DFT results

Within optB86b-vdW, neutral $\mathrm{Vac_{Sn}}$ (site 3 of 3) in CdSn$_{5}$O$_{6}$ in Pmm2, #25 (24 atoms/cell) is found to have a density of states within about 0.4 eV of the Fermi level of 0.165 states/eV per atom. monoclinic Nb$_{6}$C$_{5}$ was studied in PBE, where its density of states within about 0.4 eV of the Fermi level equals 0.353 states/eV per atom. Ca$_{3}$Ag in Pm$\bar{3}$m, #221 was studied in r2SCAN (remark: doubtful), where its density of states within about 0.4 eV of the Fermi level equals 0.885 states/eV per atom. Within PBEsol, neutral $\mathrm{Vac_{Ge}}$ (site 7 of 9) in ordered Sn$_{0.1}$Ge$_{0.9}$ in R3m, #160 (30 atoms/cell) is found to have a density of states within about 0.4 eV of the Fermi level of 0.236 states/eV per atom. Nb$_{3}$As in Pm$\bar{3}$n, #223 was studied in r2SCAN, where its density of states within about 0.4 eV of the Fermi level equals 0.649 states/eV per atom. Within PBE, O substituting for N in MoN in P63/mmc (6.25% O) is found to have a density of states within about 0.4 eV of the Fermi level of 0.479 states/eV per atom. $\mathrm{Au_{Cu}}$ (site 2 of 4) in Pd$_{2}$Cu$_{3}$ in P4/mmm, #123 (with 16.7% gold) was studied in PBE (remark: doubtful), where its density of states within about 0.4 eV of the Fermi level equals 0.467 states/eV per atom. Within PBEsol, Ag$_{7}$Cu$_{6}$Al in Pm, #6 is found to have a density of states within about 0.4 eV of the Fermi level of 0.290 states/eV per atom. Within r2SCAN+D3(BJ), Sb substituting for Ta in TaWS3Te in P3m1 (1 in 4) is found to have a density of states within about 0.4 eV of the Fermi level of 0.266 states/eV per atom. Ni substituting for Ir in C15 CaIr2 in Fd-3m (1 in 16) was studied in PBEsol, where its density of states within about 0.4 eV of the Fermi level equals 0.856 states/eV per atom. Neutral $\mathrm{Vac_{Se}}$ in a sheet of TaSe$_{2}$ (tantalum diselenide) (36 atoms/cell) was studied in r2SCAN, where its density of states within about 0.4 eV of the Fermi level equals 0.302 states/eV per atom. HfRh$_{3}$ in Pm$\bar{3}$m, #221 was studied in rev-vdW-DF2, where its density of states within about 0.4 eV of the Fermi level equals 0.931 states/eV per atom. Within AM05, MgHf in R$\bar{3}$m, #166 is found to have a density of states within about 0.4 eV of the Fermi level of 0.778 states/eV per atom. Within r2SCAN+D3(BJ), tr3-calcium disilicide (remark: doubtful: the average over energy may be far from the value at the Fermi level itself, and can even change the other way) is found to have a density of states within about 0.4 eV of the Fermi level of 0.169 states/eV per atom. NbWSe4 in Pmmn was studied in LDA, where its density of states within about 0.4 eV of the Fermi level equals 0.461 states/eV per atom. Hf$_{2}$TiC$_{3}$ in P$\bar{3}$m1, #164 was studied in PBEsol, where its density of states within about 0.4 eV of the Fermi level equals 0.154 states/eV per atom. Within PBEsol, $\mathrm{Nb_{Lu}}$ in Lu$_{2}$CoAl$_{8}$ in Cmmm, #65 (1 out of 6) is found to have a density of states within about 0.4 eV of the Fermi level of 0.334 states/eV per atom. Neutral $\mathrm{Vac_{Ge}}$ (site 3 of 3) in Si$_{2}$CGe in P3m1, #156 (36 atoms/cell) was studied in PBE, where its density of states within about 0.4 eV of the Fermi level equals 0.171 states/eV per atom. Within vdW-DF2, Li$_{4}$AgCuBi$_{2}$ in R3m, #160 (remark: doubtful) is found to have a density of states within about 0.4 eV of the Fermi level of 0.092 states/eV per atom. The (010) surface of CoAs in Pnma (7.0 Å film) was studied in r2SCAN+rVV10, where its density of states within about 0.4 eV of the Fermi level equals 0.574 states/eV per atom, its spin polarisation near the Fermi level equals -32.27 % and its largest spin moment on one atom equals 1.155 μB. Within PBE+D3(BJ), Mo3ReS8 in Pmm2 is found to have a density of states within about 0.4 eV of the Fermi level of 0.240 states/eV per atom. PtNiSiGe in P2$_{1}$, #4 was studied in LDA, where its density of states within about 0.4 eV of the Fermi level equals 0.313 states/eV per atom. TiWAlSn$_{3}$ in Cc, #9 was studied in PBEsol+SOC, where its density of states within about 0.4 eV of the Fermi level equals 0.576 states/eV per atom. Within PBE, L12 AgPt$_{3}$ in Pm$\bar{3}$m, #221 is found to have a density of states within about 0.4 eV of the Fermi level of 0.858 states/eV per atom, a shear modulus (Hill average) of 61.37 GPa, a Young's modulus (Hill average) of 167.2 GPa, a Poisson's ratio (Hill average) of 0.363, a longitudinal speed of sound in a polycrystal of 3.969 km/s and a transverse speed of sound in a polycrystal of 1.843 km/s.